Calculated properties

α-cristobalite SiO2(101) with 4.9 single silanols per nm², band of the O-H stretch of OH bonded to Hf and Si (one mode per cell) at the reacting site before the step Hf-O-H* + SiH3(NiPr2) → Hf-O-SiH3* + HNiPr2 (earlier: HfCl4 binds at O-H and loses Cl as HCl, then H2O replaces the grafted group's Cl with OH, releasing HCl (three times)), 1.6 nm² cell by DFT-PBEsol (remark: not checked against measurements; rough, from few k-points) => IR band intensity per simulation cell (sum over both field directions parallel to the surface) 170 km/mol
dimerized Si(100) slab (2×1 reconstruction, one terminal H per dimer atom), band of the rock of CH3 bonded to Si (the highest in wavenumber of 3 such; 3 modes per cell) at the reacting site after the step Si-H* + SiMe3Cl → Si-SiMe3* + HCl, 1.2 nm² cell by rev-vdW-DF2 (remark: not checked against measurements; the product may have lower forms) => IR intensity per cell with the field normal to the surface 72 km/mol